Relaxed structures from a DFT study of ZrCp(NMe2)3 adsorbed on bare Al(111)

They can include metastable forms and reference structures, such as a clean host or a free molecule. Learned potentials proposed many of the starting structures, and made any amorphous part.

A slab (Al64C11H23N3Zr), relaxed in r2SCAN+rVV10 with the first 32 atoms held:
102
Lattice="11.281 0 0 -5.6405 9.7697 0 0 0 31" pbc="T T F"
Al 0 1.628 5
Al 2.82 1.628 5
Al 5.641 1.628 5
Al 8.461 1.628 5
Al -1.41 4.071 5
Al 1.41 4.071 5
Al 4.23 4.071 5
Al 7.051 4.071 5
Al -2.82 6.513 5
Al 0 6.513 5
Al 2.82 6.513 5
Al 5.641 6.513 5
Al -4.23 8.956 5
Al -1.41 8.956 5
Al 1.41 8.956 5
Al 4.23 8.956 5
Al 1.41 0.814 7.303
Al 4.23 0.814 7.303
Al 7.051 0.814 7.303
Al 9.871 0.814 7.303
Al 0 3.257 7.303
Al 2.82 3.257 7.303
Al 5.641 3.257 7.303
Al 8.461 3.257 7.303
Al -1.41 5.699 7.303
Al 1.41 5.699 7.303
Al 4.23 5.699 7.303
Al 7.051 5.699 7.303
Al -2.82 8.141 7.303
Al 0 8.141 7.303
Al 2.82 8.141 7.303
Al 5.641 8.141 7.303
Al 5.628 0.014 9.572
Al 8.486 0.037 9.644
Al 1.381 2.434 9.624
Al 7.084 2.424 9.602
Al 4.224 2.451 9.591
Al -0.018 4.881 9.6
Al 2.82 4.888 9.614
Al 5.628 4.883 9.58
Al 8.445 4.893 9.585
Al -1.423 7.331 9.587
Al 1.407 7.335 9.597
Al -4.248 7.37 9.601
Al 4.217 7.358 9.622
Al -2.869 9.765 9.596
Al 9.854 2.407 9.667
Al -5.618 9.764 9.752
Al 7.053 4.061 11.844
Al -1.458 8.967 11.835
Al 1.384 8.965 11.85
Al 2.812 1.624 11.872
Al 5.652 1.624 11.861
Al -1.439 4.087 11.892
Al 1.4 4.098 11.89
Al 4.223 4.069 11.924
Al -2.861 6.543 11.87
Al -0.019 6.523 11.917
Al 2.802 6.518 11.924
Al 5.625 6.514 11.854
Al 4.211 8.965 12.044
Al 0.006 1.665 12.06
Al 8.5 1.615 12.505
Al -4.318 8.986 12.519
N 8.431 1.578 14.473
H -2.197 8.529 14.546
N -4.28 8.933 14.498
H 1.735 3.009 14.627
H 5.823 7.164 14.614
H 3.836 7.74 14.612
H 1.988 9.381 14.575
H 3.033 0.477 14.66
H 6.426 0.901 14.7
H 6.951 3.086 14.667
H 8.601 3.698 14.661
H -3.728 6.905 14.821
C 7.447 0.605 14.983
Zr 10.758 0.705 14.988
C 7.977 2.875 15.004
C 6.724 7.592 15.047
C -2.918 9.247 14.966
H -0.754 3.844 15.054
C 1.083 2.672 15.419
C -0.239 3.108 15.65
C 3.666 7.826 15.687
H 2.582 7.739 15.853
H 7.494 0.546 16.076
H 7.955 2.869 16.099
H 6.603 7.639 16.136
H -2.853 9.161 16.056
H 4.137 6.961 16.177
N 4.176 9.081 16.223
C 1.406 1.736 16.423
H 2.356 1.254 16.554
C -0.731 2.433 16.797
H 9.574 2.552 17.239
C 0.295 1.586 17.27
C 3.807 9.12 17.627
H 2.753 8.833 17.752
H 9.567 0.337 18.064
H 0.254 0.938 18.13
H 4.397 8.403 18.219

A slab (Al64C11H23N3Zr), relaxed in r2SCAN+rVV10 with the first 32 atoms held:
102
Lattice="11.281 0 0 -5.6405 9.7697 0 0 0 31" pbc="T T F"
Al 0 1.628 5
Al 2.82 1.628 5
Al 5.641 1.628 5
Al 8.461 1.628 5
Al -1.41 4.071 5
Al 1.41 4.071 5
Al 4.23 4.071 5
Al 7.051 4.071 5
Al -2.82 6.513 5
Al 0 6.513 5
Al 2.82 6.513 5
Al 5.641 6.513 5
Al -4.23 8.956 5
Al -1.41 8.956 5
Al 1.41 8.956 5
Al 4.23 8.956 5
Al 1.41 0.814 7.303
Al 4.23 0.814 7.303
Al 7.051 0.814 7.303
Al 9.871 0.814 7.303
Al 0 3.257 7.303
Al 2.82 3.257 7.303
Al 5.641 3.257 7.303
Al 8.461 3.257 7.303
Al -1.41 5.699 7.303
Al 1.41 5.699 7.303
Al 4.23 5.699 7.303
Al 7.051 5.699 7.303
Al -2.82 8.141 7.303
Al 0 8.141 7.303
Al 2.82 8.141 7.303
Al 5.641 8.141 7.303
Al 2.803 0.007 9.62
Al 5.625 0.003 9.627
Al 11.278 0.002 9.627
Al 9.867 2.445 9.611
Al 1.399 2.451 9.626
Al 4.201 2.453 9.622
Al 7.029 2.452 9.61
Al -0.005 4.921 9.622
Al 2.803 4.898 9.631
Al 5.613 4.897 9.618
Al 8.44 4.894 9.605
Al -1.401 7.327 9.612
Al 4.212 7.33 9.617
Al 7.033 7.344 9.607
Al 2.806 9.766 9.621
Al 1.375 7.322 9.656
Al 5.608 1.646 11.921
Al 8.44 1.642 11.924
Al -1.424 4.106 11.891
Al 1.366 4.109 11.938
Al 4.207 4.082 11.935
Al 7.022 4.085 11.941
Al -2.817 6.524 11.877
Al 5.622 6.524 11.936
Al -1.415 8.944 11.917
Al 4.218 8.96 11.937
Al -0.011 1.637 11.956
Al 2.798 1.637 11.964
Al 2.758 6.534 11.953
Al 1.378 8.936 11.982
Al -4.245 8.964 11.953
Al -0.007 6.541 12.752
H 6.18 0.599 14.609
H 2.853 4.99 14.62
H -1.293 4.542 14.722
H -2.422 6.518 14.651
H 8.603 0.88 14.752
N -0.295 6.424 14.774
H -1.633 8.087 14.765
H 0.463 4.434 14.889
H 4.238 7.262 14.865
C -1.591 7.058 15.125
C -0.414 5.008 15.19
C 3.002 5.543 15.537
C 6.247 0.189 15.627
C 8.632 0.339 15.709
C 3.747 6.735 15.671
H 3.923 9.546 15.742
N 1.849 9.236 15.835
H -0.269 9.303 15.762
H -1.75 7.048 16.209
Zr 1.318 7.323 16.198
H 6.132 1.016 16.342
H -0.551 4.924 16.276
H 8.641 1.091 16.511
C 2.507 5.191 16.818
H 1.909 4.319 17.044
C 3.701 7.126 17.03
H 4.154 8.009 17.456
C 2.942 6.167 17.741
N 0.177 7.473 17.919
H 0.215 9.572 18.113
H 0.09 5.389 18.243
C -0.146 8.69 18.638
C -0.219 6.326 18.708
H 2.715 6.192 18.796
H -1.311 6.285 18.834
H -1.233 8.796 18.777
H 0.307 8.688 19.641
H 0.221 6.357 19.718

A slab (Al64C11H23N3Zr), relaxed in rev-vdW-DF2 with the first 32 atoms held:
102
Lattice="11.4311 0 0 -5.7155 9.8996 0 0 0 31.4123" pbc="T T F"
Al 0 1.65 5.066
Al 2.857 1.65 5.066
Al 5.716 1.65 5.066
Al 8.573 1.65 5.066
Al -1.429 4.125 5.066
Al 1.429 4.125 5.066
Al 4.286 4.125 5.066
Al 7.145 4.125 5.066
Al -2.857 6.6 5.066
Al 0 6.6 5.066
Al 2.857 6.6 5.066
Al 5.716 6.6 5.066
Al -4.286 9.075 5.066
Al -1.429 9.075 5.066
Al 1.429 9.075 5.066
Al 4.286 9.075 5.066
Al 1.429 0.825 7.4
Al 4.286 0.825 7.4
Al 7.145 0.825 7.4
Al 10.002 0.825 7.4
Al 0 3.3 7.4
Al 2.858 3.3 7.4
Al 5.716 3.3 7.4
Al 8.573 3.3 7.4
Al -1.429 5.775 7.4
Al 1.429 5.775 7.4
Al 4.286 5.775 7.4
Al 7.145 5.775 7.4
Al -2.857 8.249 7.4
Al 0 8.249 7.4
Al 2.858 8.249 7.4
Al 5.716 8.249 7.4
Al 5.719 0.008 9.691
Al 7.198 2.446 9.718
Al 4.296 2.48 9.715
Al -0.001 4.937 9.735
Al 5.713 4.939 9.708
Al 8.57 4.95 9.712
Al -1.427 7.417 9.713
Al 1.447 7.422 9.727
Al -4.295 7.468 9.723
Al -2.903 9.884 9.712
Al 8.626 0.035 9.77
Al 10.003 2.424 9.797
Al 1.41 2.452 9.763
Al 2.871 4.948 9.754
Al 4.295 7.457 9.766
Al -5.677 9.887 9.923
Al 2.888 1.622 12.024
Al 5.768 1.631 12.01
Al 7.174 4.089 11.997
Al -2.886 6.63 12.028
Al 5.735 6.589 12.021
Al -1.466 9.072 11.979
Al 1.429 9.079 11.994
Al -1.448 4.125 12.052
Al 1.444 4.14 12.068
Al 4.31 4.107 12.099
Al 0.002 6.6 12.088
Al 2.869 6.596 12.106
Al 0.047 1.678 12.273
Al 4.303 9.073 12.262
Al 8.673 1.606 12.688
Al -4.368 9.107 12.719
N 8.564 1.552 14.66
H -2.182 8.727 14.684
N -4.29 9.061 14.699
H 2.068 9.465 14.719
H 3.061 0.542 14.822
H 6.551 0.849 14.832
H 1.809 2.917 14.795
H 7.076 3.077 14.789
H 6.014 7.249 14.821
H 4.012 7.778 14.765
H 8.745 3.677 14.896
H -3.665 7.043 15.024
C 7.578 0.56 15.137
H -0.682 3.842 15.109
C -2.924 9.422 15.132
Zr 10.912 0.686 15.162
C 8.087 2.848 15.185
C 6.91 7.71 15.254
C 1.117 2.624 15.583
C -0.204 3.107 15.753
C 3.794 7.876 15.839
H 2.697 7.765 15.96
H 7.598 0.489 16.239
H -2.82 9.33 16.228
H 7.995 2.824 16.286
H 4.265 7.021 16.366
H 6.791 7.754 16.352
N 4.256 9.154 16.373
C 1.378 1.71 16.634
H 2.313 1.199 16.82
C -0.755 2.488 16.911
H 9.687 2.658 17.323
C 0.231 1.627 17.451
C 3.852 9.207 17.773
H 2.8 8.878 17.883
H 9.637 0.317 18.191
H 0.144 1.015 18.342
H 4.462 8.524 18.4

A slab (Al64C11H23N3Zr), relaxed in vdW-DF2 with the first 32 atoms held:
102
Lattice="11.5698 0 0 -5.7849 10.0198 0 0 0 31.7936" pbc="T T F"
Al 0 1.67 5.128
Al 2.892 1.67 5.128
Al 5.785 1.67 5.128
Al 8.678 1.67 5.128
Al -1.446 4.175 5.128
Al 1.446 4.175 5.128
Al 4.338 4.175 5.128
Al 7.231 4.175 5.128
Al -2.892 6.68 5.128
Al 0 6.68 5.128
Al 2.892 6.68 5.128
Al 5.785 6.68 5.128
Al -4.338 9.185 5.128
Al -1.446 9.185 5.128
Al 1.446 9.185 5.128
Al 4.338 9.185 5.128
Al 1.446 0.835 7.49
Al 4.338 0.835 7.49
Al 7.231 0.835 7.49
Al 10.124 0.835 7.49
Al 0 3.34 7.49
Al 2.892 3.34 7.49
Al 5.785 3.34 7.49
Al 8.678 3.34 7.49
Al -1.446 5.845 7.49
Al 1.446 5.845 7.49
Al 4.338 5.845 7.49
Al 7.231 5.845 7.49
Al -2.892 8.349 7.49
Al 0 8.349 7.49
Al 2.892 8.349 7.49
Al 5.785 8.349 7.49
Al 8.739 0.039 9.836
Al 5.773 0.053 9.844
Al 1.434 2.46 9.837
Al 4.349 2.507 9.822
Al 7.277 2.497 9.82
Al 2.909 5.038 9.818
Al 5.785 5.011 9.798
Al 8.705 4.957 9.803
Al 10.157 2.418 9.895
Al -0.015 5.017 9.851
Al 7.225 7.523 9.902
Al -1.45 7.573 9.853
Al 1.49 7.586 9.866
Al -3.009 9.991 9.864
Al 4.425 7.64 10.02
Al 5.795 10 10.708
Al 2.792 1.592 12.197
Al 5.794 1.769 12.175
Al 1.209 4.072 12.235
Al 4.164 4.063 12.216
Al -2.556 6.356 12.164
Al 2.849 6.523 12.227
Al 0.093 6.781 12.191
Al -1.608 9.165 12.211
Al 1.334 9.34 12.239
Al 7.98 3.627 12.254
Al 6.283 5.918 12.33
Al -1.118 2.609 12.648
Al 4.902 8.199 12.857
Al 0.537 0.525 13.416
Al -4.058 8.092 13.62
Al 9.303 0.29 13.668
H 4.673 6.44 15.151
H -1.745 7.867 15.407
N 9.028 0.362 15.6
H 7.684 2.037 15.61
N -3.893 7.924 15.569
H 9.393 2.474 15.685
H 6.721 6.01 15.716
H 2.289 8.468 15.697
H -2.417 9.486 15.675
H 1.166 9.84 15.709
H -3.087 5.944 15.81
C -2.525 8.432 15.936
C 8.657 1.748 16.03
H 3.139 6.34 16.018
C 4.23 6.438 16.144
C 7.596 6.525 16.104
Zr 5.584 9.375 16.133
C 2.141 9.48 16.068
H 2.225 1.596 16.384
H -0.258 2.559 16.606
H 4.577 5.539 16.678
N 4.57 7.667 16.892
C 1.46 1.219 17.044
H -2.338 8.309 17.006
H 8.576 1.818 17.121
C 0.139 1.724 17.159
H 7.539 6.533 17.199
H 2.104 9.45 17.163
C 1.59 0.139 17.963
H -3.307 9.583 18.149
C -0.546 0.956 18.151
H 2.92 7.245 18.171
C 3.979 7.534 18.241
H 10.011 1.107 18.488
C -5.426 10.002 18.648
H 4.489 6.75 18.823
H 4.027 8.464 18.801
H 5.948 9.278 19.421

A slab (Al64), relaxed in vdW-DF2 with the first 32 atoms held:
64
Lattice="11.5698 0 0 -5.7849 10.0198 0 0 0 31.7936" pbc="T T F"
Al 0 1.67 5.128
Al 2.892 1.67 5.128
Al 5.785 1.67 5.128
Al 8.678 1.67 5.128
Al -1.446 4.175 5.128
Al 1.446 4.175 5.128
Al 4.338 4.175 5.128
Al 7.231 4.175 5.128
Al -2.892 6.68 5.128
Al 0 6.68 5.128
Al 2.892 6.68 5.128
Al 5.785 6.68 5.128
Al -4.338 9.185 5.128
Al -1.446 9.185 5.128
Al 1.446 9.185 5.128
Al 4.338 9.185 5.128
Al 1.446 0.835 7.49
Al 4.338 0.835 7.49
Al 7.231 0.835 7.49
Al 10.124 0.835 7.49
Al 0 3.34 7.49
Al 2.892 3.34 7.49
Al 5.785 3.34 7.49
Al 8.678 3.34 7.49
Al -1.446 5.845 7.49
Al 1.446 5.845 7.49
Al 4.338 5.845 7.49
Al 7.231 5.845 7.49
Al -2.892 8.349 7.49
Al 0 8.349 7.49
Al 2.892 8.349 7.49
Al 5.785 8.349 7.49
Al 8.711 0.019 9.809
Al 4.348 2.502 9.816
Al 7.263 2.524 9.81
Al 2.903 5.007 9.815
Al 5.819 5.031 9.817
Al 1.458 7.511 9.814
Al 4.373 7.533 9.815
Al 0.01 10.015 9.813
Al 1.35 2.457 9.858
Al -0.096 4.965 9.855
Al -1.544 7.466 9.857
Al -2.988 9.972 9.857
Al 11.517 0.013 10.262
Al 10.07 2.52 10.254
Al 8.625 5.022 10.273
Al 7.178 7.526 10.279
Al 1.373 4.146 12.145
Al -0.073 6.649 12.146
Al -1.518 9.153 12.147
Al 2.82 1.64 12.152
Al 5.732 1.623 12.192
Al 4.28 4.131 12.198
Al 2.838 6.635 12.195
Al 1.395 9.138 12.187
Al 9.563 0.534 12.435
Al 8.117 3.038 12.44
Al 6.663 5.541 12.458
Al 5.216 8.049 12.455
Al 0.605 0.38 13.248
Al -0.836 2.883 13.232
Al -2.286 5.388 13.23
Al -3.736 7.894 13.236
